We ran HSE06 on r2SCAN geometries on a metal with a share of the trapped electrons at interstitial H (charge -1; with two electrons trapped on metals) in amorphous In2O3 (remark: such values missed their lab check, which had only other elements; a learned potential made the glass; most sites may ionize in a larger cell; some sites aren't minima in HSE06; most sites include a lasting rearrangement of the glass; most sites are probably less stable than at charge +1) and found that its size of the quadrupole coupling C_Q of ¹¹⁵In (mean over the 5 sites where it's bonded to 5 O) is 176 MHz. When a metal with a share of the trapped electrons at interstitial H (charge -1; with two electrons trapped on metals) in amorphous indium-gallium oxide (1:1 In:Ga) is calculated with r2SCAN meta-GGA (remark: such values missed their lab check, which had only other elements; a learned potential made the glass; some sites may ionize in a larger cell; some sites aren't minima in HSE06; most sites include a lasting rearrangement of the glass; most sites are probably less stable than at charge +1), the size of the quadrupole coupling C_Q of ¹¹⁵In (mean over 23 sites where that is In) is 300 MHz, the size of the quadrupole coupling C_Q of ¹¹⁵In (lowest of 23 sites where that is In) is 155 MHz, the size of the quadrupole coupling C_Q of ¹¹⁵In (highest of 23 sites where that is In) is 437 MHz, the scatter (1σ) of the size of the quadrupole coupling C_Q of ¹¹⁵In (over 23 sites where that is In) is 72 MHz, the size of the quadrupole coupling C_Q of ¹¹⁵In (mean over the 5 sites where it's bonded to 3 O) is 382 MHz and the size of the quadrupole coupling C_Q of ¹¹⁵In (mean over the 9 sites where it's bonded to 4 O) is 292 MHz. When a metal with a share of the trapped electrons at an O vacancy holding one H (charge -1; with two electrons trapped on metals) in amorphous InGaZnO4 (a-InGaZnO4) is calculated with HSE06 on r2SCAN geometries (remark: such values missed their lab check, which had only other elements; a learned potential made the glass; some sites may ionize in a larger cell; some sites aren't minima in HSE06; some sites include a lasting rearrangement of the glass; most sites are probably less stable than at charge +1), the size of the quadrupole coupling C_Q of ¹¹⁵In (mean over 36 sites where that is In) is 303 MHz, the size of the quadrupole coupling C_Q of ¹¹⁵In (lowest of 36 sites where that is In) is 84 MHz, the size of the quadrupole coupling C_Q of ¹¹⁵In (highest of 36 sites where that is In) is 548 MHz, the scatter (1σ) of the size of the quadrupole coupling C_Q of ¹¹⁵In (over 36 sites where that is In) is 104 MHz, the size of the quadrupole coupling C_Q of ¹¹⁵In (mean over the 11 sites where it's bonded to 3 O) is 358 MHz and the size of the quadrupole coupling C_Q of ¹¹⁵In (mean over the 16 sites where it's bonded to 4 O) is 276 MHz. When the nearest metal to an H on metal at interstitial H (charge -1) in amorphous In-Ga-Zn-O (In:Ga:Zn = 5:1:6) is calculated with LAK on r2SCAN geometries (remark: such values missed their lab check, which had only other elements; a learned potential made the glass; some sites include a lasting rearrangement of the glass; most sites probably have a lower form), the size of the quadrupole coupling C_Q of ¹¹⁵In (mean over 6 sites where that is In) is 198 MHz, the size of the quadrupole coupling C_Q of ¹¹⁵In (lowest of 6 sites where that is In) is 165 MHz, the size of the quadrupole coupling C_Q of ¹¹⁵In (highest of 6 sites where that is In) is 252 MHz and the scatter (1σ) of the size of the quadrupole coupling C_Q of ¹¹⁵In (over 6 sites where that is In) is 37 MHz. We ran LAK on r2SCAN geometries on the nearest metal to an H on metal at interstitial H (charge -1) in amorphous In-Ga oxide (In:Ga = 1:2) (remark: such values missed their lab check, which had only other elements; a learned potential made the glass; some sites include a lasting rearrangement of the glass; most sites probably have a lower form) and found that its size of the quadrupole coupling C_Q of ¹¹⁵In (mean over 4 sites where that is In) is 257 MHz, its size of the quadrupole coupling C_Q of ¹¹⁵In (lowest of 4 sites where that is In) is 202 MHz, its size of the quadrupole coupling C_Q of ¹¹⁵In (highest of 4 sites where that is In) is 364 MHz and its scatter (1σ) of the size of the quadrupole coupling C_Q of ¹¹⁵In (over 4 sites where that is In) is 75 MHz. We ran LAK on r2SCAN geometries on a metal with a share of the trapped electrons at interstitial H (charge -1; with two electrons trapped on metals) in amorphous In-Ga-Zn oxide (In:Ga:Zn = 2:1:1) (remark: such values missed their lab check, which had only other elements; a learned potential made the glass; most sites may ionize in a larger cell; some sites aren't minima in HSE06; most sites include a lasting rearrangement of the glass; most sites are probably less stable than at charge +1) and found that its size of the quadrupole coupling C_Q of ¹¹⁵In (mean over the 7 sites where it's bonded to 5 O) is 248 MHz. We ran r2SCAN meta-GGA on a metal with a share of the trapped electrons at an O vacancy (charge 0) in amorphous In-Ga-Zn oxide (In:Ga:Zn = 4:1:1) (remark: such values missed their lab check, which had only other elements; a learned potential made the glass; some sites may ionize in a larger cell; some sites aren't minima in HSE06; some sites include a lasting rearrangement of the glass) and found that its size of the quadrupole coupling C_Q of ¹¹⁵In (mean over 16 sites where that is In) is 233 MHz, its size of the quadrupole coupling C_Q of ¹¹⁵In (lowest of 16 sites where that is In) is 105 MHz, its size of the quadrupole coupling C_Q of ¹¹⁵In (highest of 16 sites where that is In) is 327 MHz, its scatter (1σ) of the size of the quadrupole coupling C_Q of ¹¹⁵In (over 16 sites where that is In) is 65 MHz, its size of the quadrupole coupling C_Q of ¹¹⁵In (mean over the 11 sites where it's bonded to 4 O) is 253 MHz and its size of the quadrupole coupling C_Q of ¹¹⁵In (mean over the 3 sites where it's bonded to 5 O) is 188 MHz. When the nearest metal to an H on metal at an O vacancy holding one H (charge +1) in amorphous In-Ga-Zn-O (In:Ga:Zn = 3:2:1) is calculated with r2SCAN meta-GGA (remark: such values missed their lab check, which had only other elements; a learned potential made the glass; some sites include a lasting rearrangement of the glass), the size of the quadrupole coupling C_Q of ¹¹⁵In (mean over 5 sites where that is In) is 206 MHz, the size of the quadrupole coupling C_Q of ¹¹⁵In (lowest of 5 sites where that is In) is 79 MHz, the size of the quadrupole coupling C_Q of ¹¹⁵In (highest of 5 sites where that is In) is 340 MHz and the scatter (1σ) of the size of the quadrupole coupling C_Q of ¹¹⁵In (over 5 sites where that is In) is 105 MHz. When the metal atom (of those within 4 Å) whose 1s level changes most at interstitial H (charge +1) in amorphous In-Ga oxide (In:Ga = 3:1) is calculated with r2SCAN meta-GGA (remark: such values missed their lab check, which had only other elements; a learned potential made the glass; some sites include a lasting rearrangement of the glass), the size of the quadrupole coupling C_Q of ¹¹⁵In (mean over 12 sites where that is In) is 174 MHz, the size of the quadrupole coupling C_Q of ¹¹⁵In (lowest of 12 sites where that is In) is 55 MHz, the size of the quadrupole coupling C_Q of ¹¹⁵In (highest of 12 sites where that is In) is 329 MHz, the scatter (1σ) of the size of the quadrupole coupling C_Q of ¹¹⁵In (over 12 sites where that is In) is 79 MHz, the size of the quadrupole coupling C_Q of ¹¹⁵In (mean over the 4 sites where it's bonded to 5 O) is 109 MHz and the size of the quadrupole coupling C_Q of ¹¹⁵In (mean over the 7 sites where it's bonded to 6 O) is 220 MHz. We ran r2SCAN meta-GGA on the metal atom (of those within 4 Å) whose 1s level changes most at interstitial H (charge +1) in amorphous indium-zinc oxide (2:1 In:Zn) (remark: such values missed their lab check, which had only other elements; a learned potential made the glass; some sites include a lasting rearrangement of the glass) and found that its size of the quadrupole coupling C_Q of ¹¹⁵In (mean over 4 sites where that is In) is 287 MHz, its size of the quadrupole coupling C_Q of ¹¹⁵In (lowest of 4 sites where that is In) is 211 MHz, its size of the quadrupole coupling C_Q of ¹¹⁵In (highest of 4 sites where that is In) is 335 MHz and its scatter (1σ) of the size of the quadrupole coupling C_Q of ¹¹⁵In (over 4 sites where that is In) is 54 MHz. When the nearest metal to an H on metal at an O vacancy holding one H (charge +1) in amorphous indium-zinc oxide (5:1 In:Zn) is calculated with LAK on r2SCAN geometries (remark: such values missed their lab check, which had only other elements; a learned potential made the glass), the size of the quadrupole coupling C_Q of ¹¹⁵In (mean over 4 sites where that is In) is 172 MHz, the size of the quadrupole coupling C_Q of ¹¹⁵In (lowest of 4 sites where that is In) is 143 MHz, the size of the quadrupole coupling C_Q of ¹¹⁵In (highest of 4 sites where that is In) is 197 MHz and the scatter (1σ) of the size of the quadrupole coupling C_Q of ¹¹⁵In (over 4 sites where that is In) is 27 MHz.